{"formula": "reaction Ti(CH3CH(CH3)O)3(NH2)* → Ti(CH3CH(CH3)O)3* + NH2* on N/Ti-terminated TiN(100)", "xc": "harmonic transition-state theory on rev-vdW-DF2", "remark": "this method missed its lab check on barriers", "log10 of the forward rate constant in s⁻¹ (200 °C)": -3.5, "log10 of the forward rate constant in s⁻¹ (300 °C)": -0.4, "log10 of the forward rate constant in s⁻¹ (400 °C)": 1.8, "log10 of the backward rate constant in s⁻¹ (300 °C, per site at unit coverages)": 10.4}
{"formula": "the reaction BHOH* → BH* + OH* on W(110)", "xc": "harmonic transition-state theory on r2SCAN+rVV10//rev-vdW-DF2", "remark": "the same calculation in rev-vdW-DF2 missed its lab check on barriers", "log10 of the forward rate constant in s⁻¹ (200 °C)": 2.0, "log10 of the forward rate constant in s⁻¹ (300 °C)": 3.8, "log10 of the forward rate constant in s⁻¹ (400 °C)": 5.1, "log10 of the backward rate constant in s⁻¹ (300 °C, per site at unit coverages)": 2.0}
{"formula": "CCHCHCHCH(C)O* dissociation into CHCHCHC* and CCHO* on Ru(10-11)", "xc": "harmonic transition-state theory on RPBE//rev-vdW-DF2", "log10 of the forward rate constant in s⁻¹ (200 °C)": 9.2, "log10 of the forward rate constant in s⁻¹ (300 °C)": 9.9, "log10 of the forward rate constant in s⁻¹ (400 °C)": 10.5, "log10 of the backward rate constant in s⁻¹ (300 °C, per site at unit coverages)": 1.2}
{"formula": "surface reaction between IrCl(CO)3* and BH2* giving Ir(CO)3* and BH2Cl* on iridium (111)", "xc": "harmonic transition-state theory on r2SCAN+rVV10//rev-vdW-DF2", "remark": "the same calculation in rev-vdW-DF2 missed its lab check on barriers; only an estimate, as no saddle converged; further bonds break past the saddle", "log10 of the forward rate constant in s⁻¹ (200 °C, per site at unit coverages)": 5.8, "log10 of the forward rate constant in s⁻¹ (300 °C, per site at unit coverages)": 6.9, "log10 of the forward rate constant in s⁻¹ (400 °C, per site at unit coverages)": 7.8, "log10 of the backward rate constant in s⁻¹ (300 °C, per site at unit coverages)": 8.8}
{"formula": "dissociation of adsorbed Al(CH3)3F into Al(CH3)3* and F* on Al-terminated RuAl(100)", "xc": "harmonic transition-state theory on r2SCAN+rVV10//rev-vdW-DF2", "remark": "the same calculation in rev-vdW-DF2 missed its lab check on barriers", "log10 of the forward rate constant in s⁻¹ (200 °C)": 7.0, "log10 of the forward rate constant in s⁻¹ (300 °C)": 8.1, "log10 of the forward rate constant in s⁻¹ (400 °C)": 8.9, "log10 of the backward rate constant in s⁻¹ (300 °C, per site at unit coverages)": 10.1}
{"formula": "CHCCHO* dissociation into HCO* and CHC* on Co(0001)", "xc": "harmonic transition-state theory on rev-vdW-DF2", "remark": "this method missed its lab check on barriers", "log10 of the forward rate constant in s⁻¹ (200 °C)": 5.0, "log10 of the forward rate constant in s⁻¹ (300 °C)": 6.5, "log10 of the forward rate constant in s⁻¹ (400 °C)": 7.5, "log10 of the backward rate constant in s⁻¹ (300 °C, per site at unit coverages)": 8.8, "log10 of the reaction probability per collision from the gas (300 °C)": 0.0}
{"formula": "fragmentation of adsorbed AlH(CH3)2Br into AlH(CH3)Br and CH3 adspecies on Al-terminated Al3Ta(110)", "xc": "harmonic transition-state theory on r2SCAN+rVV10//rev-vdW-DF2", "remark": "the same calculation in rev-vdW-DF2 missed its lab check on barriers; the barrier may be too low, as DFT didn't follow the whole path", "log10 of the forward rate constant in s⁻¹ (200 °C)": 6.9, "log10 of the forward rate constant in s⁻¹ (300 °C)": 7.6, "log10 of the forward rate constant in s⁻¹ (400 °C)": 8.2, "log10 of the backward rate constant in s⁻¹ (300 °C, per site at unit coverages)": 3.7}
{"formula": "bond scission in adsorbed AlH(N(CH3)2) giving the adsorbates Al(N(CH3)2) and H on Al3Sc(111) with mixed Al/Sc termination", "xc": "harmonic transition-state theory on optB88-vdW//rev-vdW-DF2", "remark": "the same calculation in rev-vdW-DF2 missed its lab check on barriers", "log10 of the forward rate constant in s⁻¹ (200 °C)": 7.9, "log10 of the forward rate constant in s⁻¹ (300 °C)": 9.0, "log10 of the forward rate constant in s⁻¹ (400 °C)": 9.8, "log10 of the backward rate constant in s⁻¹ (300 °C, per site at unit coverages)": 9.1}
{"formula": "the reaction CH3CH(CH3)CH3* → CH3CH(CH2)CH3* + H* on Al/Ni-terminated NiAl(110)", "xc": "harmonic transition-state theory on r2SCAN+rVV10//rev-vdW-DF2", "remark": "the same calculation in rev-vdW-DF2 missed its lab check on barriers", "log10 of the forward rate constant in s⁻¹ (200 °C)": -0.6, "log10 of the forward rate constant in s⁻¹ (300 °C)": 1.7, "log10 of the forward rate constant in s⁻¹ (400 °C)": 3.3, "log10 of the backward rate constant in s⁻¹ (300 °C, per site at unit coverages)": 6.4, "log10 of the reaction probability per collision from the gas (300 °C)": -10.4}
{"formula": "Pt(CH2CHCH2)(a) → Pt(a) + CH2CHCH2(a) on the Si-terminated PtSi(011) slab (bulk axes b < a < c)", "xc": "harmonic transition-state theory on RPBE//rev-vdW-DF2", "log10 of the forward rate constant in s⁻¹ (200 °C)": 6.9, "log10 of the forward rate constant in s⁻¹ (300 °C)": 7.9, "log10 of the forward rate constant in s⁻¹ (400 °C)": 8.5, "log10 of the backward rate constant in s⁻¹ (300 °C, per site at unit coverages)": 12.0}
{"formula": "dissociation of adsorbed Si2Cl6 into SiCl2SiCl3* and Cl* on Si-terminated NiSi2(111)", "xc": "harmonic transition-state theory on RPBE//rev-vdW-DF2", "remark": "the reactant is unbound in this method, so this means little", "log10 of the forward rate constant in s⁻¹ (200 °C)": 0.7, "log10 of the forward rate constant in s⁻¹ (300 °C)": 2.8, "log10 of the forward rate constant in s⁻¹ (400 °C)": 4.2}
{"formula": "reaction NiCp(NO)* + H* → Ni(NO)* + CpH* on Ni-terminated δ-Ni2Si(100) (axes b < a < c)", "xc": "harmonic transition-state theory on r2SCAN+rVV10//rev-vdW-DF2", "remark": "the same calculation in rev-vdW-DF2 missed its lab check on barriers; the saddle is only one stage's, and another may be higher; DFT didn't follow the whole path", "log10 of the forward rate constant in s⁻¹ (200 °C, per site at unit coverages)": 6.6, "log10 of the forward rate constant in s⁻¹ (300 °C, per site at unit coverages)": 7.6, "log10 of the forward rate constant in s⁻¹ (400 °C, per site at unit coverages)": 8.4, "log10 of the backward rate constant in s⁻¹ (300 °C, per site at unit coverages)": 7.4}
{"formula": "reaction Al(N(CH3)2)2(EtCp)* → Al(N(CH3)2)2* + (EtCp)* on Al/Co-terminated CoAl(110)", "xc": "harmonic transition-state theory on optB88-vdW//rev-vdW-DF2", "remark": "the same calculation in rev-vdW-DF2 missed its lab check on barriers", "log10 of the forward rate constant in s⁻¹ (200 °C)": 9.6, "log10 of the forward rate constant in s⁻¹ (300 °C)": 10.3, "log10 of the forward rate constant in s⁻¹ (400 °C)": 10.9, "log10 of the backward rate constant in s⁻¹ (300 °C, per site at unit coverages)": 6.3, "log10 of the reaction probability per collision from the gas (300 °C)": 0.0}
{"formula": "Rh(PF3)4* dissociation into Rh(PF3)3* and PF3* on Rh(111)", "xc": "harmonic transition-state theory on rev-vdW-DF2", "remark": "this method missed its lab check on barriers", "log10 of the forward rate constant in s⁻¹ (200 °C)": 11.6, "log10 of the forward rate constant in s⁻¹ (300 °C)": 11.8, "log10 of the forward rate constant in s⁻¹ (400 °C)": 11.9}
{"formula": "reaction SiF* → F* + Si* on Si-terminated C49-TiSi2(021) (axes a < c < b)", "xc": "harmonic transition-state theory on RPBE//rev-vdW-DF2", "remark": "the surface itself rearranges", "log10 of the forward rate constant in s⁻¹ (200 °C)": -1.7, "log10 of the forward rate constant in s⁻¹ (300 °C)": 0.8, "log10 of the forward rate constant in s⁻¹ (400 °C)": 2.6, "log10 of the backward rate constant in s⁻¹ (300 °C, per site at unit coverages)": 3.7}
{"formula": "cyclo[C(CH2CH3)CH2CH2CH2CH]_ads → cyclo[C(CH2CH3)CH2CH2CHCH]_ads + H_ads at the Al/Ir-terminated IrAl(110) surface", "xc": "harmonic transition-state theory on rev-vdW-DF2", "remark": "this method missed its lab check on barriers", "log10 of the forward rate constant in s⁻¹ (200 °C)": 6.4, "log10 of the forward rate constant in s⁻¹ (300 °C)": 7.6, "log10 of the forward rate constant in s⁻¹ (400 °C)": 8.5, "log10 of the backward rate constant in s⁻¹ (300 °C, per site at unit coverages)": 4.3, "log10 of the reaction probability per collision from the gas (300 °C)": -0.4}